Simulation summary

| Formula | Symmetry | Case | Method | Remark | Result | experiment |
|---|---|---|---|---|---|---|
| cubic calcium metasilicate perovskite | - | - | revPBE | - | bulk modulus 191 GPa | bulk modulus = 246 GPa (perovskite, from high-pressure compression data, K0' = 4, not quenchable) |
| ScAg2 | I4/mmm | +1% uniaxial strain along [110] | PET-OMat-S (machine-learned potential) | without LO-TO splitting | highest zone-center phonon frequency 203 cm⁻¹ | - |
| ordered CoSi0.5Ge0.5 | No. 26 | -1.6% [100] uniaxial strain | DFT-PBEsol | - | density of states within about 0.2 eV of the Fermi level 0.693 states/eV per atom | - |
| Li2WNi3O8 | No. 186 | - | PBE+U | - | volume 10 Å³ per atom | - |